DFT results

Measurements on TiF4 (Pnma) find a density of 2.79 g/cm³.
Q: What does r2SCAN+U+rVV10 give for orthorhombic titanium(IV) fluoride [P2₁2₁2₁]?
A: The crystallographic density D_x is 3.41 g cm⁻³.

Q: What does r2SCAN meta-GGA give for the (100) surface of Ba3B19O7 [C2]?
A: The IP is 5.51 eV.